{"formula": "the reaction cyclo[C(CH2CH3)(SiH2)CHCHCHCH]* → (EtCp)* + SiH2* on Ru/Si-terminated CsCl-type RuSi(110)", "xc": "harmonic transition-state theory on rev-vdW-DF2", "remark": "this method missed its lab check on barriers", "log10 of the forward rate constant in s⁻¹ (200 °C)": 4.1, "log10 of the forward rate constant in s⁻¹ (300 °C)": 6.0, "log10 of the forward rate constant in s⁻¹ (400 °C)": 7.3, "log10 of the backward rate constant in s⁻¹ (300 °C, per site at unit coverages)": 7.7}
{"formula": "thermal AB-cycle ALD of Al3Ta (A = TaF5, B = AlH(CH3)2) on Al-terminated Al3Ta(110)", "case": "doses: 10 Pa for 2 s then 100 Pa for 10 s, with 5 s purges", "xc": "a mean-field microkinetic model on rev-vdW-DF2 (worse than guessing on published processes)", "remark": "this model missed its lab check; the cycles deposit an excess of the co-reactant's metal, off the film's composition; the co-reactant alone keeps depositing its own metal; the outcome rests on a by-product's vapour pressure, which is very unsure", "net Al growth per cycle (300 °C) [atoms/nm²]": 400, "net Ta growth per cycle (300 °C) [atoms/nm²]": 4.8}
{"formula": "dissociation of adsorbed SiO into adsorbed O and Si on Al/Rh-terminated RhAl(110)", "xc": "r2SCAN+rVV10//rev-vdW-DF2", "remark": "the same calculation in rev-vdW-DF2 missed its lab check", "activation barrier from the adsorbed reactant [eV]": 0.75, "energy of the transition state relative to the gas-phase reactant [eV]": -2.43}
{"formula": "TiN(111) slab capped by a complete O plane in place of the next N plane, with one O–H bond per three capping O atoms", "case": "N atom (in C6H19N2Si, which has no bond to the surface; bonded to 2 C and Si) of reacted SiMe2(NMe2)2 (turned into C6H19N2Si (with H from the slab, with no bond to the surface)), θ = 1.08 nm⁻²", "xc": "r2SCAN ΔSCF on r2SCAN+rVV10 geometries", "remark": "not checked against measurements; an idealized termination; other products may be lower; the hole is probably overscreened in this small cell; a charge-transfer final state, so the main line may lie higher", "core-level N 1s binding-energy shift (relative to N bonded to 2 C and Si in gaseous SiMe2(NMe2)2, after adding the adsorbate-free surface's work function) [eV]": 0.61, "final-state (screening) part of the N 1s shift (relative to N bonded to 2 C and Si in gaseous SiMe2(NMe2)2, after adding the adsorbate-free surface's work function) [eV]": -1.17}